Calculations on Sb(0001) on MgO(001) (rock salt structure) with r²SCAN+rVV10 (remark: this method failed a lab check: a work of adhesion's change between two substrates) yield a work of separation of 0.32 J/m^2, an adhesion energy W_ad (capped at twice the metal's surface energy) of 0.32 J/m^2 and a θ_c of 86 deg.
With r²SCAN+rVV10, we obtain for Tl(0001) on top of LaScO₃(100) (remark: this method failed a lab check: a work of adhesion's change between two substrates) a work of separation of 0.62 J/m^2, an adhesion energy W_ad (capped at twice the metal's surface energy) of 0.62 J/m^2 and a θ_c of 71 deg.